Computed values

DFT (r2SCAN) predicts that the (001) surface of α-AgVO3 (space group C2/c) (10.6 Å film) has a conduction band minimum below the vacuum level of 4.8 eV.

DFT-PBEsol predicts that Cu substituting for Rh (next to 4 Ir and 8 Rh) in IrRh6Zn (space group P4/mmm) (1 in 24) has an electronic DOS in a window of about ±0.4 eV centered on the Fermi energy of 1.004 states/eV per atom.

hybrid DFT (HSE06) predicts that Ag4 Sn1 (space group I4/m) has a cell volume per atom of 19 Å3/atom.

PET-MAD-S 1.6 (machine-learned potential) predicts that the (010) surface of WGeAs (space group C2/m) (6.5 Å film) has a γ_surf of 1.7 J/m².

hybrid DFT (HSE06) predicts that As replacing Se (As_Se) in a sheet of Hg1 Se2 Te1 (1 of 24 replaced) has a theoretical width of the largest electronic gap close to EF of 1.631 eV, a theoretical highest occupied to lowest unoccupied eigenvalue gap of 0.484 eV, a net spin magnetization integrated over the cell of 1 μ_B and a highest spin moment of any atom of 0.132 μ_B.

PET-OMat-S (machine-learned potential) predicts that Al2 Cu1 Ni1 Ru1 (space group I4mm) has an elastic stiffness coefficient c44 of 96.72 GPa, an isotropic Poisson ratio (VRH) of 0.310, a longitudinal sound velocity vl (polycrystalline) of 5.950 km s⁻¹, a vt (polycrystal) of 3.123 km s⁻¹ and a θD^el of 445.3 K.

PET-OMat-S (machine-learned potential) predicts that Cu2 Ni1 Sr1 (space group R-3m) has a formation enthalpy of -0.1 eV atom⁻¹.

r2SCAN+rVV10 gives Sn replacing Ga (Sn_Ga) in D03 Fe3Ga (12.5% Sn doping) an electronic DOS in a window of about ±0.4 eV centered on the Fermi energy of 0.749 states/eV per atom, a spin polarisation of the electronic states near the Fermi level of -55.25 %, a net spin magnetization integrated over the cell of 60.71 μ_B and a highest spin moment of any atom of 2.725 μ_B.

r2SCAN+rVV10 predicts that the (100) surface of Cs2 Mn1 O4 Rb1 (space group Imm2) (film thickness 9.4 Å) has an ionization potential (IP) of 3.1 eV.

DFT (r2SCAN) predicts that In1 Lu3 S6 (space group R-3) has a me* of 0.74 m_0.

hybrid DFT (HSE06) predicts that Al1 Ge2 In1 O7 (space group Imma) has a formation enthalpy of -1.9 eV atom⁻¹.

hybrid DFT (HSE06) predicts that a neutral Sn vacancy in La5Sn2O12 (space group C2/m) (38-atom cell, from the pure elements) (remark: doubtful: it includes the strain energy of another functional's geometry) has a ΔEf of 11.0 eV.

r2SCAN-L gives a neutral Ba vacancy defect (Vac_Ba) in Ba1 P2 Pt2 (space group I4/mmm) (pure-element reservoirs, 25-atom supercell) (remark: doubtful: it includes the strain energy of another functional's geometry) a ΔEf of 3.8 eV.

DFT (r2SCAN) predicts that InAs (indium arsenide) (space group P42/mnm) has a cell parameter a of 7.452 angstrom and a unit-cell edge length c of 4.327 angstrom.

r2SCAN+rVV10 gives a 2D sheet of Mg1 O6 Si2 Sn1 (space group R3) (1L) (remark: doubtful) a harmonic mean of the directional hole effective masses of 7.229 m_0.

DFT-PBEsol predicts that the (001) surface of MnP-type RhSb (film thickness 9.5 Å) has an electron work function of 4.7 eV.

DFT (r2SCAN) predicts that Se replacing Al (Se_Al) in beta-aluminum titanate (1 of 12 replaced) has a substitution energy E_sub of 9.8 eV.

DFT (r2SCAN) predicts that the (010) surface of Au6CuAl2 (space group Fmmm) (11.2 Å film) has an electron work function of 4.6 eV.

hybrid DFT (HSE06) gives Te substituting for I in BaH4O2I2 (space group C2/c) (1 in 8) a cell parameter a of 11.25 angstrom, a b-axis length of 7.702 angstrom, a unit-cell edge length c of 8.580 angstrom, an average bond length at the dopant site (2 nearest neighbors) of 2.656 angstrom and a relative variation of the volume per atom of 0.234 %.

hybrid DFT (HSE06) predicts that Cd3 Se2 Te1 (space group Imm2) has a cell volume per atom of 31 Å3/atom.

PET-OMat-S (machine-learned potential) predicts that Ca1 I4 Li2 (space group C2/m) has a formation enthalpy of -1.5 eV atom⁻¹.

DFT (r2SCAN) predicts that the (11-20) surface of C2 Hf1 Sb2 Sc3 (space group P3m1) (film thickness 8.4 Å) has a mean NN distance of 2.356 angstrom, a slab thickness between the outermost nuclei of 7.628 angstrom and a min. internuclear distance of 2.097 angstrom.

r2SCAN0 predicts that As replacing Sb (As_Sb) (next to 4 Ga) in Ga1 In1 P1 Sb1 (space group P-4m2) (1 of 8 replaced) has a theoretical width of the largest electronic gap close to EF of 1.266 eV and a theoretical highest occupied to lowest unoccupied eigenvalue gap of 1.266 eV.

r2SCAN+D3(BJ)-ATM predicts that the (100) surface of InTaO4 (indium tantalate) (space group Cmmm) (film thickness 13.5 Å) has an ionization potential (IP) of 7.3 eV.